Crystal; Symmetry; Case; Method; Volume [Å³/atom]
Li2CuHgSb2; P3m1; 3 + 3 superlattice; SevenNet-0 (machine-learned potential); 21.4